HSE06 run on tetragonal Hf₃Si₂ in P4/mbm, DFT-r2SCAN optimised crystal structure finished: ρ₀λ product along a (constant mean free path approximation) = 19.1 ×10⁻¹⁶ Ω m², ρλ along the c axis at constant λ = 12.1 ×10⁻¹⁶ Ω m², resistivity × mean free path (constant MFP, based on direction-averaged conductivity) = 16.0 ×10⁻¹⁶ Ω m²
LAK run on L12 lanthanum tristannide, DFT-r2SCAN optimised crystal structure finished: resistivity–mean free path product, constant-λ approximation = 9.40 ×10⁻¹⁶ Ω m²
PBEsol run on Os in P63/mmc, r2SCAN structure finished: ρ₀λ product along a (constant mean free path approximation) = 6.46 ×10⁻¹⁶ Ω m², ρλ along the c axis at constant λ = 4.35 ×10⁻¹⁶ Ω m², resistivity × mean free path (constant MFP, based on direction-averaged conductivity) = 5.56 ×10⁻¹⁶ Ω m²
PBEsol run on rhombohedral Nb₂CS₂ in R3̄m, DFT-r2SCAN optimised crystal structure (remark: without dispersion, so weakly bound layers or chains may lie too far apart) finished: ρ₀λ product along a (constant mean free path approximation) = 14.0 ×10⁻¹⁶ Ω m², ρλ along the c axis at constant λ = 147 ×10⁻¹⁶ Ω m², resistivity × mean free path (constant MFP, based on direction-averaged conductivity) = 20.0 ×10⁻¹⁶ Ω m²
HSE06 run on HfOsP in P-62m, r2SCAN structure finished: ρ₀λ product along a (constant mean free path approximation) = 28.4 ×10⁻¹⁶ Ω m², ρλ along the c axis at constant λ = 10.0 ×10⁻¹⁶ Ω m², resistivity × mean free path (constant MFP, based on direction-averaged conductivity) = 17.6 ×10⁻¹⁶ Ω m²
PBEsol run on cubic PtHg₄ in Im3̄m, DFT-r2SCAN optimised crystal structure finished: resistivity–mean free path product, constant-λ approximation = 32.5 ×10⁻¹⁶ Ω m²
HSE06 run on tetragonal RbIn₄ in I4/mmm, DFT-r2SCAN optimised crystal structure finished: ρ₀λ product along a (constant mean free path approximation) = 17.4 ×10⁻¹⁶ Ω m², ρλ along the c axis at constant λ = 58.7 ×10⁻¹⁶ Ω m², resistivity × mean free path (constant MFP, based on direction-averaged conductivity) = 22.7 ×10⁻¹⁶ Ω m²
LAK run on orthorhombic ScCuSi in Pnma, geometry optimized at the r²SCAN level, axis convention b < a < c finished: ρ₀λ product along a (constant mean free path approximation) = 58.1 ×10⁻¹⁶ Ω m², ρλ along the b axis at constant λ = 30.3 ×10⁻¹⁶ Ω m², ρλ along the c axis at constant λ = 30.1 ×10⁻¹⁶ Ω m², resistivity × mean free path (constant MFP, based on direction-averaged conductivity) = 35.9 ×10⁻¹⁶ Ω m²
r2SCAN + SOC run on CaCdPb in P-62m, r2SCAN structure finished: ρ₀λ product along a (constant mean free path approximation) = 51.3 ×10⁻¹⁶ Ω m², ρλ along the c axis at constant λ = 68.7 ×10⁻¹⁶ Ω m², resistivity × mean free path (constant MFP, based on direction-averaged conductivity) = 56.0 ×10⁻¹⁶ Ω m²
PBEsol run on alpha-strontium disilicide, DFT-r2SCAN optimised crystal structure (remark: it has a gap, or nearly one, in some functional, so may be no metal) finished: resistivity–mean free path product, constant-λ approximation = 84.0 ×10⁻¹⁶ Ω m²
HSE06 run on delta-Pd₂Al₃, DFT-r2SCAN optimised crystal structure finished: ρ₀λ product along a (constant mean free path approximation) = 12.8 ×10⁻¹⁶ Ω m², ρλ along the c axis at constant λ = 19.2 ×10⁻¹⁶ Ω m², resistivity × mean free path (constant MFP, based on direction-averaged conductivity) = 14.4 ×10⁻¹⁶ Ω m²
LAK run on ε-Cu₃Sn in Pmmn, after r2SCAN structural relaxation, unit cell with a < c < b finished: ρ₀λ product along a (constant mean free path approximation) = 9.54 ×10⁻¹⁶ Ω m², ρλ along the b axis at constant λ = 9.36 ×10⁻¹⁶ Ω m², ρλ along the c axis at constant λ = 10.4 ×10⁻¹⁶ Ω m², resistivity × mean free path (constant MFP, based on direction-averaged conductivity) = 9.73 ×10⁻¹⁶ Ω m²
r2SCAN run on tetragonal Na₂PdH₂ in I4/mmm, DFT-r2SCAN optimised crystal structure finished: ρ₀λ product along a (constant mean free path approximation) = 58.0 ×10⁻¹⁶ Ω m², ρλ along the c axis at constant λ = 654 ×10⁻¹⁶ Ω m², resistivity × mean free path (constant MFP, based on direction-averaged conductivity) = 83.2 ×10⁻¹⁶ Ω m²
LAK run on beta-tungsten diphosphide, after r2SCAN structural relaxation, unit cell with a < c < b finished: ρ₀λ product along a (constant mean free path approximation) = 39.1 ×10⁻¹⁶ Ω m², ρλ along the b axis at constant λ = 76.0 ×10⁻¹⁶ Ω m², ρλ along the c axis at constant λ = 31.5 ×10⁻¹⁶ Ω m², resistivity × mean free path (constant MFP, based on direction-averaged conductivity) = 42.6 ×10⁻¹⁶ Ω m²
r2SCAN run on ZrAs in Fm-3m, r2SCAN structure (remark: the lattice has imaginary phonons at 295 K in one or more functionals) finished: resistivity–mean free path product, constant-λ approximation = 10.3 ×10⁻¹⁶ Ω m²
PBEsol run on tetragonal PtTl₂ in I4/mcm, DFT-r2SCAN optimised crystal structure finished: ρ₀λ product along a (constant mean free path approximation) = 14.2 ×10⁻¹⁶ Ω m², ρλ along the c axis at constant λ = 21.2 ×10⁻¹⁶ Ω m², resistivity × mean free path (constant MFP, based on direction-averaged conductivity) = 16.0 ×10⁻¹⁶ Ω m²
r2SCAN run on CaF2-type PtGa₂ (remark: not checked against measurements) finished: resistivity–mean free path product, constant-λ approximation = 8.14 ×10⁻¹⁶ Ω m²
TASK run on L12 ZrRh₃ (remark: not checked against measurements) finished: resistivity–mean free path product, constant-λ approximation = 7.25 ×10⁻¹⁶ Ω m²
r2SCAN run on hexagonal LuRu₃B₂ in P6/mmm (remark: not checked against measurements; the phonons aren't converged; the lattice has imaginary phonons at 295 K in one or more functionals) finished: ρ₀λ product along a (constant mean free path approximation) = 13.3 ×10⁻¹⁶ Ω m², ρλ along the c axis at constant λ = 8.43 ×10⁻¹⁶ Ω m², product of bulk resistivity and electron mean free path, averaged over current directions, with constant mean free path = 11.2 ×10⁻¹⁶ Ω m²
PBEsol run on CsCl-type RhBe, DFT-r2SCAN optimised crystal structure finished: resistivity–mean free path product, constant-λ approximation = 5.28 ×10⁻¹⁶ Ω m²
HSE06 run on orthorhombic LuPd₂Si in Pnma, r2SCAN-relaxed structure, c < b < a finished: ρ₀λ product along a (constant mean free path approximation) = 40.8 ×10⁻¹⁶ Ω m², ρλ along the b axis at constant λ = 19.2 ×10⁻¹⁶ Ω m², ρλ along the c axis at constant λ = 46.7 ×10⁻¹⁶ Ω m², resistivity × mean free path (constant MFP, based on direction-averaged conductivity) = 30.6 ×10⁻¹⁶ Ω m²
HSE06 run on CaCuIn2 in Cmcm, r2SCAN structure, axes a < c < b finished: ρ₀λ product along a (constant mean free path approximation) = 16.2 ×10⁻¹⁶ Ω m², ρλ along the b axis at constant λ = 20.6 ×10⁻¹⁶ Ω m², ρλ along the c axis at constant λ = 23.4 ×10⁻¹⁶ Ω m², resistivity × mean free path (constant MFP, based on direction-averaged conductivity) = 19.6 ×10⁻¹⁶ Ω m²
PBEsol run on Ni2TaAl in Fm-3m (remark: not checked against measurements; the lattice has imaginary phonons at 295 K in one or more functionals) finished: resistivity–mean free path product, constant-λ approximation = 12.0 ×10⁻¹⁶ Ω m²
r2SCAN run on hexagonal ZrPtAl in P6̄2c, DFT-r2SCAN optimised crystal structure finished: ρ₀λ product along a (constant mean free path approximation) = 44.7 ×10⁻¹⁶ Ω m², ρλ along the c axis at constant λ = 12.2 ×10⁻¹⁶ Ω m², resistivity × mean free path (constant MFP, based on direction-averaged conductivity) = 23.7 ×10⁻¹⁶ Ω m²